DFT results

formula & system & functional & remark & result \\
\hline
amorphous SiO2 with an areal fluorine density of 4.1 atoms/nm² & etch step (*O)SiF3 + CHF3(g) → *OCHF2 + SiF4(g) (CHF3 breaking the last Si-O back bond; once the site has reacted with 2 HF), Si site, reactant r(Si-F) = 1.56, 1.57, 1.57 Å and r(Si-O) = 1.60 Å, rupture of the 1.60 Å bond, A_cell = 1.45 nm² & rev-vdW-DF2//r2SCAN+rVV10 & not checked against measurements; one patch of a glass that a learned potential made; one site of one small amorphous model; the surface is metastable, as it has a lower form & reactant adsorption energy (negative if bound) -0.27 eV; reaction energy from separated reactants to separated products -0.03 eV; energy of reaction for the most favourable site examined, with reactants and products at infinite separation -0.16 eV; ΔE (separated reactants → adsorbed products) -0.24 eV \\
amorphous Si2N2O with 1.7 NH2, 3.4 OH and 3.4 NH per nm² & reaction NH2* + N2H4 → NHNH2* + NH3 (surface group's replacement), 1.18 nm² supercell & r2SCAN+rVV10 & not checked against measurements; one patch of a glass that a learned potential made & reactant adsorption energy (negative if bound) -0.98 eV; energy of reaction ΔE_r at the most favourable site studied (reactants and products both separated) -0.38 eV \\
H-terminated 4H-SiC(0001) (one H per surface Si atom) & etch step (*C)3Si• + NF3(g) → (*C)3SiF + NF2(g) (the dangling bond taking F from NF3), 0.98 nm² surface cell & r2SCAN+rVV10 & not checked against measurements; on the hexagonally stacked one of this polytype's two terraces & reactant adsorption energy (negative if bound) -0.15 eV; reaction energy from separated reactants to separated products -4.07 eV; ΔE (separated reactants → adsorbed products) -4.20 eV; desorption energy of the gas-phase product 0.12 eV \\
2×1-reconstructed Si0.5Ge0.5(100) surface, one Cl per dimer atom & etch step (*Si)SiCl3 + H(g) → *Si• + SiHCl3(g) (H• breaking the last Si-Si back bond; once the site has reacted with 2 Cl2), Si site with initial bonds d(Si–Cl) = 2.05, 2.06 and 2.06 Å, d(Si–Si) = 2.46 Å, A_cell = 1.22 nm² & r2SCAN+rVV10 & not checked against measurements; includes the strain of a crowded layer; one random arrangement of the alloy & adsorption energy before reaction (negative if bound) -0.06 eV; reaction energy from the separated reactants to the separated products -3.24 eV; ΔE_rxn (separated reactants → adsorbed products, before desorption) -3.55 eV; product desorption energy 0.31 eV \\
HfO2(-111) (monoclinic, fluorinated surface, 18.3 F/nm²) & etch step HCl(g) → Cl (on 1 Hf) + H (on 1 O), with the surface's Hf-F and Hf-F formed, and O-Hf and Hf-F parted (HCl splitting its H-Cl bond, starting over Hf and O), 1.31 nm² surface cell & rev-vdW-DF2//r2SCAN+rVV10 & not checked against measurements; the surface is metastable, as it has a lower form & adsorption energy before reaction (negative if bound) -0.29 eV; reaction energy referenced to the separated reactants 0.75 eV \\
bare GaAs(110) surface & reaction Ti(NMe2)4 → Ti(NMe2)3* + NMe2* (dissociative adsorption), 1.35 nm² surface cell & HSE06-D3(BJ)//r2SCAN+rVV10 & not checked against measurements & adsorption energy before reaction (negative if bound) -1.76 eV; energy of reaction, from isolated reactants to product -1.66 eV \\
pristine (110) facet of AlAs & reaction NH3(g) → NH2* + H* (dissociative adsorption; NH2 goes to the Al atom and H to the As atom) at two bonded surface atoms (bare Al and bare As), 1.36 nm² supercell & r2SCAN+rVV10 & not checked against measurements & reactant adsorption energy (negative if bound) -1.80 eV; reaction energy ΔE_r with respect to the isolated reactants -0.39 eV \\
(010)-oriented β-Ga2O3 with a hydroxylated surface, 5.8 terminal and 5.8 bridge-bonded OH per nm² & reaction O-SnCl3* + H2O → O-SnCl2(OH)* + HCl (co-reactant's ligand exchange; following O-H* + SnCl4 → O-SnCl3* + HCl; the grafted Sn is bonded to one O and two OH of the surface), 1.37 nm² surface cell & HSE06-D3(BJ)//r2SCAN+rVV10 & not checked against measurements & adsorption energy before reaction (negative if bound) -0.78 eV; reaction energy from separated reactants to separated products 0.64 eV; energy of reaction from isolated reactants to isolated products, at the best site identified 0.45 eV \\